{"formula": "gas-phase reaction MgMe2 → MgMe + Me", "xc": "a collision-limit estimate on r²SCAN-D4//PBE0-D3(BJ)", "remark": "not checked against measurements", "log10 of an upper bound on the high-pressure rate constant in s⁻¹ at 200 °C": -9.4, "log10 of an upper bound on the high-pressure rate constant in s⁻¹ at 300 °C": -4.7, "log10 of an upper bound on the high-pressure rate constant in s⁻¹ at 400 °C": -1.5}
{"formula": "gas-phase reaction InH2(NEt2) → InH(NEt2) + H", "xc": "a collision-limit estimate on r²SCAN-D4//PBE0-D3(BJ)", "remark": "not checked against measurements", "log10 of an upper bound on the high-pressure rate constant in s⁻¹ at 200 °C": -14.9, "log10 of an upper bound on the high-pressure rate constant in s⁻¹ at 300 °C": -9.4, "log10 of an upper bound on the high-pressure rate constant in s⁻¹ at 400 °C": -5.5}
{"formula": "the gas-phase reaction Si(NMe2)3(OPh) → Si(NMe2)3 + OPh", "xc": "a collision-limit estimate on PBE0-D3(BJ)", "remark": "not checked against measurements", "log10 of an upper bound on the high-pressure rate constant in s⁻¹ at 200 °C": -25.3, "log10 of an upper bound on the high-pressure rate constant in s⁻¹ at 300 °C": -17.2, "log10 of an upper bound on the high-pressure rate constant in s⁻¹ at 400 °C": -11.5}
{"formula": "gas-phase reaction AlH2(OMe) → AlH(OMe) + H", "xc": "a collision-limit estimate on PBE0-D3(BJ)", "remark": "not checked against measurements", "log10 of an upper bound on the high-pressure rate constant in s⁻¹ at 200 °C": -20.0, "log10 of an upper bound on the high-pressure rate constant in s⁻¹ at 300 °C": -13.6, "log10 of an upper bound on the high-pressure rate constant in s⁻¹ at 400 °C": -9.1}
{"formula": "gas-phase reaction ZrCl(NMe2)3 → Zr(NMe2)3 + Cl", "xc": "a collision-limit estimate on ωB97M(2)//PBE0-D3(BJ)", "remark": "not checked against measurements", "log10 of an upper bound on the high-pressure rate constant in s⁻¹ at 200 °C": -41.3, "log10 of an upper bound on the high-pressure rate constant in s⁻¹ at 300 °C": -31.1, "log10 of an upper bound on the high-pressure rate constant in s⁻¹ at 400 °C": -24.0}
{"formula": "the gas-phase reaction Pt(CO)4 → Pt(CO)3 + CO", "xc": "a collision-limit estimate on ωB97M(2)//PBE0-D3(BJ)", "remark": "not checked against measurements; at the collision or kT/h limit", "log10 of an upper bound on the high-pressure rate constant in s⁻¹ at 400 °C": 13.1}
{"formula": "gas-phase reaction RhCp(CO)(thf) → RhCp(CO) + THF", "case": "thf: tetrahydrofuran", "xc": "a collision-limit estimate on r²SCAN-D4//PBE0-D3(BJ)", "remark": "not checked against measurements; the program warned about an electronic state; a ground state's spin is unsure", "log10 of an upper bound on the high-pressure rate constant in s⁻¹ at 200 °C": 8.0, "log10 of an upper bound on the high-pressure rate constant in s⁻¹ at 300 °C": 9.9, "log10 of an upper bound on the high-pressure rate constant in s⁻¹ at 400 °C": 11.2}
{"formula": "gas-phase reaction SiCl3(NH2) → SiCl2(NH2) + Cl", "xc": "a collision-limit estimate on CCSD(T)//PBE0-D3(BJ)", "remark": "not checked against measurements", "log10 of an upper bound on the high-pressure rate constant in s⁻¹ at 200 °C": -33.6, "log10 of an upper bound on the high-pressure rate constant in s⁻¹ at 300 °C": -24.7, "log10 of an upper bound on the high-pressure rate constant in s⁻¹ at 400 °C": -18.5}